tetragonal hafnium thorium chloride HfThCl8 in I-4m2, no. 119 by GGA-PBEsol => lowest optical phonon at the zone centre (negative if imaginary) 31.13 cm⁻¹, mean electronic relative permittivity 4.237, long-wavelength refractive index (mean over directions) 2.058, birefringence (extraordinary less ordinary index) -0.138